Simulation summary

Formula	System	Theory	Remark	Binding energy (positive if bound) relative to interstitial H 4.9 Å into the amorphous Al2O3 (Fermi level at mid-gap of bixbyite In2O3) [eV]
V_O + H near the interface of a-Al₂O₃ on bixbyite In₂O₃(001)	5.2 Å into the amorphous Al2O3 from interface 1	r2SCAN	one site in one model; a nearby site is lower; a lower state of another sort isn't counted; a lower structure may be missing; the passivant doesn't stay bonded at the defect; binding against interstitial H probably comes from the glass's unlike sites, not an attraction; includes a wider rearrangement of the stack; not checked against measurements	3.71